DFT results

1. Zn5CuAg4(110) slab (space group P4/mmm), 6.3 Å film: HSE06 work function φ 4.40 eV
2. SnIrTe4(010) slab (space group C2/m), 6.1 Å film: optB88-vdW density of states N(E) averaged over approximately E_F ± 0.2 eV 0.527 states/eV per atom
3. rocksalt AmP(110) slab, 6.0 Å film: HLE17 density of states N(E) averaged over approximately E_F ± 0.2 eV 0.706 states/eV per atom, DOS spin polarization near E_F 86.99 %, max. atomic spin moment m_s 6.673 μ_B
4. AlLi5S4 (space group P21/m): r2SCAN+D3(BJ)-ATM theoretical maximum gap around the Fermi energy 4.171 eV, theoretical E_LUMO − E_HOMO 4.171 eV
5. Pd2B(110) slab (space group Pnnm), 10.4 Å film: PBEsol density of states N(E) averaged over approximately E_F ± 0.2 eV 0.283 states/eV per atom
6. Bi2NdLi3(10-10) slab (space group P-3m1), 4.0 Å film: PBEsol work function φ 3.28 eV
7. Ga2Au2HfLa (space group P-6m2): HSE06 theoretical energy band gap 0.00 eV
8. H3Sn2PCO3Cl2 (space group P-1), As_C, 1 in 4: r2SCAN+rVV10 M_tot per cell 1 μ_B, max. atomic spin moment m_s 0.163 μ_B
9. Hf5Si4 (space group P63/mcm): PBEsol ΔE_f -0.81 eV/atom
10. ReZrS4, nanosheet: HSE06 theoretical maximum gap around the Fermi energy 0.267 eV, theoretical E_LUMO − E_HOMO 0.267 eV
11. Cs5CuBi2 (space group R-3m): HSE06 theoretical maximum gap around the Fermi energy 1.006 eV, theoretical E_LUMO − E_HOMO 1.006 eV
12. V2Ti(110) slab (space group I4/mmm), 6.4 Å film: MEAM (force field) surface energy σ 2.77 J m-2